Simulation summary

* hexagonal MgScPtSi (No. 186), -4.5% uniaxial deformation along [1-100]: GGA-PBEsol average Poisson strain 1.738 %
* TaMoSe4 (P-6m2): GGA-PBEsol DOS near E_F (about ±0.2 eV) 0.436 states/eV per atom
* hexagonal CuBi (No. 194), +3.6% [1-100] uniaxial strain, lateral dimensions fixed: GGA-PBE DOS near E_F (about ±0.2 eV) 0.438 states/eV per atom, mean Fermi speed 8.095 10⁵ m/s, total energy per atom referenced to zero strain 8.206 meV/atom, uniaxial stress (tension positive) 3.307 GPa
* CuAu-ordered InGaSb2 (P-4m2): GGA-PBE lowest q = 0 optical phonon frequency ν_opt (minus sign if imaginary) 44.12 cm-1
* MgCdZnO3 (Imm2), -1.5% uniaxial strain along [100]: GGA-PBE lattice parameter a 3.322 Å, b-axis lattice constant 3.375 Å, lattice parameter c 14.61 Å, volumetric mass density 5.070 g/cm^3, average nearest-neighbour interatomic distance 2.037 Å, minimum first-shell coordination distance d_min of O 1.990 Å
* VSe2, sheet, +0.5% uniaxial strain along the shortest lattice vector: optB88-vdW (remark: not the ground state) computed bandgap 0.00 eV
* Ni3SO6 (R3), -0.75% biaxial strain in the (0001) plane: MACE-MPA-0 (machine-learned potential) (remark: not the ground state) total energy per atom referenced to zero strain 1.527 meV/atom, mean in-plane stress σ_∥ (positive = tensile) -3.482 GPa
* monoclinic Tl3AsSe2S (No. 8), +1.6% uniaxial deformation along [001]: DFT-LDA total energy per atom referenced to zero strain 0.562 meV/atom, uniaxial stress (tension positive) 0.425 GPa
* trigonal In4Ga4SSe7 (No. 156), under 8 GPa pressure: PET-OMAD-S+D3(BJ) (machine-learned potential) cell volume per atom 21.4 Å³/atom
* tetragonal WReO6 (No. 123), ε_biax = +1.5% in the (110) plane: WC cell volume per atom 13.8 Å³/atom
* monoclinic ordered Mg0.125Zn0.875O (No. 6), +1.6% uniaxial deformation along [010]: GGA-PBE direction-averaged hole mass m_h (harmonic mean) 0.547 m0, total energy per atom referenced to zero strain 1.165 meV/atom, uniaxial stress (tension positive) 1.888 GPa
* cubic AgIn2 (No. 225): AM05 lowest q = 0 optical phonon frequency ν_opt (minus sign if imaginary) 111.8 cm-1
* triclinic TaNbW2S8 (No. 1), ε_biax = -1% in the (100) plane: r2SCAN+D3(BJ) distance from tantalum to the furthest atom in its first coordination sphere 2.455 Å, out-of-plane strain ε_⊥ for the (100) orientation 0.224 %
* LaRu2Cd2B (P4/mmm), +4.5% biaxial strain in the (001) plane: GGA-PBE DOS near E_F (about ±0.2 eV) 0.502 states/eV per atom
* SnSTe, sheet: RPBE (remark: doubtful) vacuum work function 4.79 eV
* trigonal InAl5N6 (No. 156): DFT-LDA electron effective mass 0.40 m0